rev-vdW-DF2 gives TaWS₂Te₂ [P3m1] (-3.6% biaxial strain in the (0001) plane, other dimensions held) (remark: doubtful: the average over energy may be far from the value at the Fermi level itself, and can even change the other way) a density of states within about 0.4 eV of the Fermi level of 0.491 states/eV per atom.